DFT results

Task: estimate the rev-vdW-DF2 result for the reaction IrO(hfac)* → Ir(hfac)* + O* on Ir(211) (hfac: hexafluoroacetylacetonate) (remark: this method puts whole depositions too far uphill).
Answer: surface reaction energy ΔE, each adsorbate in its own cell -0.66 eV

Q: What does r²SCAN+rVV10 give for the reaction Si-CH3 + CH3OH → Si-OCH3 + CH4 of one molecule with one Si-CH3 bond in a-SiCN:H (39 at.% H, Si36N22C28H54) (for one representative 1.87 Å Si–C bond, attacked Si coordinated by 1 N and 3 C, leaving C by 3 H and 1 Si, at 111°, 111° and 112° to the breaking bond) (remark: this method missed its lab check on reaction energies; the glass is a bond-switching model)?
A: The final-state energy relative to the free reactant molecule and pristine glass (by-product in the gas phase, negative if exoergic) is -1.36 eV.

Q: What does RPBE//rev-vdW-DF2 give for the reaction Zn(dmap)* → Zn* + dmap* on Cu(111) (dmap: 1-dimethylamino-2-propoxide) (remark: this method puts whole depositions too far uphill)?
A: The surface reaction energy ΔE, each adsorbate in its own cell is 0.89 eV.

Q: What does rev-vdW-DF2 give for AlH(N(CH3)3)* decomposition to AlH* and N(CH3)3* over Pt(111) (remark: this method puts whole depositions too far uphill; a pose with a barely broken bond is lower)?
A: The surface reaction energy ΔE, each adsorbate in its own cell is -0.17 eV.

Task: estimate the rev-vdW-DF2 result for the ring-opening step cyclo[CCCHCHCH]* → CCHCHCHC* on the Si-terminated Mo3Si(110) surface (remark: not checked against measurements).
Answer: surface reaction energy ΔE, each adsorbate in its own cell 0.19 eV

Task: estimate the rev-vdW-DF2//r²SCAN+rVV10 result for the reaction imidazole → N2C3H3* + H* (by N-H scission) on clean W(110) (lateral cell area: 1.13 nm²) (remark: not checked against measurements).
Answer: ΔE_rxn (separated reactants → adsorbed products, surface annealed) -2.73 eV

Q: What does r²SCAN+rVV10 give for the reaction Si-H* + PCl3 → Si-Cl* + PHCl2 on Si(100)-(2×1) with two H per dimer, one on each dimer atom (lateral cell area: 1.18 nm²) (remark: not checked against measurements)?
A: The ΔE_rxn (separated reactants → adsorbed products) is -0.88 eV, the energy of the separated products relative to the separated reactants is -0.58 eV and the desorption energy of the gaseous by-product is 0.30 eV.

Q: What does optB88-vdW//rev-vdW-DF2 give for the reaction SiHCH3* → CH3* + SiH* on Si-terminated NiSi2(111) (remark: not checked against measurements)?
A: The surface reaction energy ΔE, each adsorbate in its own cell is -0.26 eV.

Task: estimate the RPBE//rev-vdW-DF2 result for the elementary step HCO* + * → CH* + O* on tetragonal WSi2(112) with Si termination (remark: not checked against measurements; the surface itself rearranges).
Answer: surface reaction energy ΔE, each adsorbate in its own cell -1.30 eV

Task: estimate the optB88-vdW//rev-vdW-DF2 result for the reaction step from RhCl(CO)2* and AlH2* to Rh(CO)2* and AlH2Cl* on the Rh(111) facet (remark: this method puts whole depositions too far uphill; a bond is so stretched that an adsorbate may be little more than its pieces).
Answer: surface reaction energy ΔE, each adsorbate in its own cell -0.78 eV

Q: What does optB88-vdW//rev-vdW-DF2 give for CO2 dissociation to CO + O on Ru(0001) with 9.8 preadsorbed CO per nm² (simulation cell of 1.02 nm² in the surface plane) (remark: not checked against measurements)?
A: The surface reaction energy ΔE, each adsorbate in its own cell is -0.56 eV.

Q: What does RPBE//rev-vdW-DF2 give for the reaction AlH(EtCp)* → Al(EtCp)* + H* on Al-terminated RuAl(100) (remark: this method puts whole depositions too far uphill)?
A: The surface reaction energy ΔE, each adsorbate in its own cell is 0.44 eV.

Q: What does r²SCAN+rVV10 give for the reaction MoO2Cl2 → MoO2Cl* + Cl* at a full inhibitor layer of pivalic acid (bound by tBuCOOH → C5H9O* + O* + ½ H2; 2.6 per nm²) on clean Mo(110) (lateral cell area: 1.54 nm²) (remark: not checked against measurements)?
A: The ΔE_rxn (separated reactants → adsorbed products) is -1.41 eV.

Task: estimate the r²SCAN+rVV10 result for the reaction O-H* + Ru(cymene)(chd) → O-Ru(chd)(cymene·H)* (Ru(cymene)(chd) = (1,3-cyclohexadiene)(p-cymene)ruthenium) on amorphous WO3 with 4.1 OH per nm² (a model of tungsten's native oxide) (1.46 nm² cell) (remark: not checked against measurements; one patch of a glass that a learned potential made).
Answer: ΔE_rxn (separated reactants → adsorbed products) -1.34 eV

Task: estimate the RPBE//rev-vdW-DF2 result for the reaction TaF4* → TaF3* + F* on Si-terminated TaSi2(10-12) (remark: this method puts whole depositions too far uphill).
Answer: surface reaction energy ΔE, each adsorbate in its own cell 0.38 eV

Q: What does r²SCAN+rVV10//rev-vdW-DF2 give for Ta(NH2)(HI)I2(ads) → Ta(NH2)I2(ads) + HI(ads) on ε-TaN(10-11) (N termination) (remark: this method puts whole depositions too far uphill)?
A: The surface reaction energy ΔE, each adsorbate in its own cell is -0.64 eV.

Task: estimate the ωB97M-V//r²SCAN+rVV10 result for the etch step *TiCl2 + *O + HF(g) + HF(g) → *TiCl2-F + *O-H + HF(g) (HF splitting its H-F bond over TiCl2 and O, with a second HF as the proton's relay) on chlorinated rutile TiO2(110), with 2.6 terminal Cl and 2.6 bridging Cl per nm² (at a site where one Ti atom starts bonded to O at 1.83, O at 1.84, O at 1.96, O at 2.01, Cl at 2.47, Cl at 2.50 Å, 1.15 nm² cell) (remark: not checked against measurements; includes the strain of a crowded layer; other bonds change too; sensitive to the slab's thickness; the product isn't quite the equation's).
Answer: net reaction energy including product desorption, relative to the separated reactants -0.57 eV, reaction energy with products still adsorbed, relative to the separated reactants -1.55 eV and product desorption energy 0.98 eV

Q: What does PBE0-D3(BJ) on r²SCAN+rVV10 geometries give for the reaction Si-O + H2 → Si-H + H-O of one molecule with one Si-O bond in OH-containing amorphous SiO2 (OH/Si molar ratio 1/6, cell composition Si36O75H6) (for one representative 1.62 Å Si–O bond, attacked Si coordinated by 4 O, leaving O by 2 Si, Si–O–Si angle 131°) (remark: the same calculation in r2SCAN+rVV10 missed its lab check on reaction energies; the glass is a bond-switching model)?
A: The overall reaction energy from the free gas molecule and guest-free glass to the product (negative if downhill) is 1.29 eV.

Q: What does rev-vdW-DF2//r²SCAN+rVV10 give for the reaction triazole* → triazole at a full inhibitor layer of 1,2,4-triazole (bound by triazole + OH* → C2H2N3* + H2O; 2.7 per nm²) on amorphous Al2O3 with 7.2 OH per nm² (1.11 nm² cell) (remark: r2SCAN+rVV10 missed its lab check on layers' densities and losses; one patch of a glass that a learned potential made; the slab has a lower form)?
A: The E_rxn, adsorbed final state is 0.66 eV, the E_rxn, separated final state is 1.79 eV and the desorption energy of the gaseous by-product is 1.14 eV.

Q: What does RPBE//rev-vdW-DF2 give for the reaction Co(CH2CHCH2)(CO)3* → Co(CH2CHCH2)(CO)2* + CO* on Co/Si-terminated CoSi(100) precovered with 3.8 CO per nm² (simulation cell of 1.56 nm² in the surface plane) (remark: this method puts whole depositions too far uphill; an adsorbed state may be short-lived)?
A: The surface reaction energy ΔE, each adsorbate in its own cell is -2.22 eV.

Q: What does optB88-vdW//r²SCAN+rVV10 give for the reaction F* + HfCl4 → Cl* + HfFCl3 on a-Si3N4 with 4.3 F/nm² and 4.3 NH/nm² (lateral cell area: 1.16 nm²) (remark: not checked against measurements; its edge-sharing tetrahedra may be unusually reactive; one patch of a glass that a learned potential made; the slab has a lower form)?
A: The ΔE_rxn (separated reactants → adsorbed products) is -0.64 eV, the energy of the separated products relative to the separated reactants is 0.29 eV and the desorption energy of the gaseous by-product is 0.94 eV.

Q: What does optB88-vdW//r²SCAN+rVV10 give for the reaction Ru(acac)2(CO)2 → Ru(acac)2(CO)* + CO (Ru(acac)2(CO)2 = bis(acetylacetonato)dicarbonylruthenium) at a full inhibitor layer of (dimethylamino)trimethylsilane (bound by SiMe3(NMe2) + H* → SiC3H9* + C2H7N; 2.8 per nm²) on amorphous SiO2 with 4.1 OH per nm² (1.45 nm² cell) (remark: not checked against measurements; one patch of a glass that a learned potential made; the slab has a lower form)?
A: The ΔE_rxn (separated reactants → adsorbed products) is 1.70 eV.

Q: What does optB88-vdW//rev-vdW-DF2 give for the elementary step CH2CH* + * → C2H2* + H* on tetragonal MoSi2(112) with Si termination (remark: not checked against measurements)?
A: The surface reaction energy ΔE, each adsorbate in its own cell is -0.01 eV.

Q: What does rev-vdW-DF2 give for the reaction SiFN(CH3)2* → SiN(CH3)2* + F* on Si-terminated NbSi2(10-12) (remark: not checked against measurements)?
A: The surface reaction energy ΔE, each adsorbate in its own cell is 0.10 eV.